Calculated properties

GGA-PBE gives the (1 1 0) B1 lead sulfide surface (film 6.4 angstroms in thickness) a work function φ of 4.29 eV. In the lab, PbS (Fm-3m) shows a work function of 4.8 eV.
GGA-PBE gives a (100) film of Ta3Ga2 (about 10 Å thick, with Pb for the outermost Ga) a work function φ of 3.82 eV.
LDA gives an isolated sheet of monoclinic TiSnSe$_4$ (space group P2/m) (2-layer slab) a work function φ of 5.77 eV.
r²SCAN predicts that the (10-10) rhombohedral TiCrC$_2$ surface (space group R-3m) (film 3.4 angstroms in thickness) (remark: doubtful) has a work function φ of 3.99 eV.
revPBE+SOC predicts that the (1 0 0) orthorhombic TiNb surface (space group Cmmm) (film 6.5 angstroms in thickness) has a work function φ of 3.36 eV.
LDA predicts that an isolated sheet of rhombohedral GeSb$_2$Se$_2$Te$_2$ (space group R3m) (2-layer slab) (remark: doubtful) has a work function φ of 5.26 eV.
GGA-PBE gives a neutral molybdenum vacancy (next to 2 Mo, 1 S and 5 Te) in a sheet of Mo4 S1 Se1 Te6 (24-atom host supercell) a work function φ of 4.75 eV.
GGA-PBE gives vanadium substituting for Ti in a sheet of titanium diselenide (1 of 12 replaced) a work function φ of 5.40 eV.